## amorphous HfSiO₄ with a crystalline Cr metal gate, with 7 O/nm² at the interface
r²SCAN results
remark: a learned potential made the glass; this method failed its lab check
Φm,eff: 4.897 eV

## amorphous Zn₀.₈Ti₀.₂O₁.₂ gate dielectric on GaN
r²SCAN results
remark: a learned potential made the glass
volumetric mass density of the gate dielectric: 4.894 g/cm^3
optical dielectric constant of the insulator: 4.154

## hexagonal MoP(10-11)/trigonal La₂O₃(01-11)
r²SCAN+rVV10 results
remark: this method failed a lab check: work of separation
separation work: 1.36 J/m²

## Ga in place of Si at the interface of CoSi2(001) on Si(001), sevenfold, 1.69×10¹⁴ per cm²
r²SCAN results
remark: another sort of site lies lower; a nearly equal site gives another shift; an idealized interface; this method failed its lab check
n-type SBH: 0.65 eV
ΦBp: 0.12 eV

## amorphous Lu₀.₆Hf₀.₄O₁.₂₄N₀.₃₁ gate dielectric on Ge₇Sn
r²SCAN with hybrid band edges results
remark: a learned potential made the glass; this method failed its lab check
conduction band offset (Lu₀.₆Hf₀.₄O₁.₂₄N₀.₃₁ minus Ge₇Sn): 2.989 eV
valence band offset (barrier for holes from Ge₇Sn into Lu₀.₆Hf₀.₄O₁.₂₄N₀.₃₁): 1.572 eV

## cubic Cu(111)/rhombohedral RbErS₂(0001)
r²SCAN+rVV10 results
remark: this method failed a lab check: work of separation
separation work: 0.37 J/m²

## YGa₂/3C-SiC(110) metal-semiconductor junction
r²SCAN results
interface energy per unit area: 1.99 J/m²

## junction between NaNbO₃ and La₀.₅Bi₀.₅Al₀.₅Lu₀.₅O₃, strained to NaNbO₃ (001)
a dielectric-dependent hybrid with spin–orbit coupling results
remark: this method failed a lab check: barrier for electrons
conduction band offset (La₀.₅Bi₀.₅Al₀.₅Lu₀.₅O₃ relative to NaNbO₃): 0.988 eV

## P63mc InN(10-10) on Fd-3m Si(110)
r²SCAN+rVV10 results
separation work: 2.47 J/m²
shortest interfacial contact distance: 1.78 angstrom
interface dipole Δ: -0.75 eV

## film of cubic PaN(110) on cubic CrN(100)
r²SCAN+rVV10 with HSE06 band edges results
remark: this method failed a lab check: a barrier's change between two metals on one substrate
n-type SBH: 0.44 eV
p-type SBH: 1.18 eV

## P-62m NaO(10-10) on Fm-3m CaF2(110)
r²SCAN+rVV10 with HSE06 band edges results
valence band offset (NaO relative to CaF₂): 4.54 eV
conduction band offset (NaO relative to CaF₂): -0.97 eV

## Sn substituting for Ge or Si at the NiSi₀.₅Ge₀.₅(010)/Si₀.₅Ge₀.₅(001) interface, 2D concentration of 1.62×10¹⁴ atoms per cm²
r²SCAN results
remark: an idealized interface; this method failed its lab check
energy for Ge-site substitution in the Si₀.₅Ge₀.₅ interior with respect to the main interfacial site: 0.38 eV
energy for Si-site substitution in the Si₀.₅Ge₀.₅ interior with respect to the main interfacial site: 0.37 eV
relative energy ΔE (substituting for Si in Si₀.₅Ge₀.₅ atomic layer 7, main interface site = 0): 0.37 eV
energy relative to the main interface site (Ge site, third atomic layer of Si₀.₅Ge₀.₅): 0.30 eV
E(Ge site, 2nd Si₀.₅Ge₀.₅ atomic layer) − E(main interface site): 0.22 eV
relative energy E_rel at the silicon site in the 1st atomic plane of Si₀.₅Ge₀.₅ (main interface site taken as zero): 0.17 eV